{"compound": "polar orthorhombic ZrO2 (space group Pca2_1) with compensating V_O on 3.12% of O sites and Y on 12.5% of cation sites, the dopants filling adjacent cation planes normal to the b axis in turn", "system": "stress-free, Zr28Y4O62 cell, uniform polarization reversal through the tetragonal structure", "method": "DFT (LDA)", "remark": "the polar phase is strongly distorted; includes an atom's hop to another site", "half of the polarisation reversal 2P_s along the c-axis [μC cm⁻²]": 31.4}
{"compound": "wurtzite GaN with Zn on 12.5% of the cation sites and compensating vacancies on 4.17% of the N sites", "system": "stress-free, one quasi-random Ga42Zn6N46 cell, uniform polarization reversal through the layered hexagonal structure", "method": "r²SCAN+rVV10", "half of the polarisation reversal 2P_s along the c-axis [μC cm⁻²]": 125.2, "mean anion displacement relative to the cations [Å]": 1.270, "anion effective charge Z_eff averaged over its displacement [e]": -2.95}
{"compound": "wurtzite GaN alloyed with Sc at 50% of the cation sites", "system": "(0001) film at +2% biaxial strain, one quasi-random Ga24Sc24N48 cell, uniform polarization reversal through the layered hexagonal structure", "method": "r²SCAN+rVV10", "half of the polarisation reversal 2P_s along the c-axis [μC cm⁻²]": 81.9, "mean anion displacement relative to the cations [Å]": 0.798, "anion effective charge Z_eff averaged over its displacement [e]": -3.24}
{"compound": "orthorhombic Pca2₁ HfO2", "system": "(111) film at -1% biaxial strain, uniform polarization reversal with the polar and spacer layers swapping roles", "method": "DFT-PBEsol", "remark": "not checked against measurements", "half of the polarisation reversal 2P_s along the c-axis [μC cm⁻²]": 56.4}
{"compound": "wurtzite Al0.67Sc0.33N alloyed with Ga at 8.33% of the cation sites", "system": "(0001) film at -2% biaxial strain, one quasi-random Al28Sc16Ga4N48 cell, uniform polarization reversal through the layered hexagonal structure", "method": "DFT-PBEsol", "half of the polarisation reversal 2P_s along the c-axis [μC cm⁻²]": 123.1}
{"compound": "wurtzite GaN alloyed with Sc at 66.7% of the cation sites", "system": "stress-free, one quasi-random Sc32Ga16N48 cell, uniform polarization reversal through the layered hexagonal structure", "method": "r²SCAN+rVV10", "half of the polarisation reversal 2P_s along the c-axis [μC cm⁻²]": 38.2, "mean anion displacement relative to the cations [Å]": 0.346, "anion effective charge Z_eff averaged over its displacement [e]": -3.48}
{"compound": "wurtzite AlN alloyed with B at 4.17% of the cation sites", "system": "(0001) film at +1% biaxial strain, one quasi-random Al46B2N48 cell, uniform polarization reversal through the layered hexagonal structure", "method": "DFT-PBEsol", "half of the polarisation reversal 2P_s along the c-axis [μC cm⁻²]": 131.1}
{"compound": "wurtzite AlN with Sc on 33.3% of the cation sites", "system": "(0001) film at +1% biaxial strain, one quasi-random Al32Sc16N48 cell, uniform polarization reversal through the layered hexagonal structure", "method": "DFT (LDA)", "half of the polarisation reversal 2P_s along the c-axis [μC cm⁻²]": 99.8}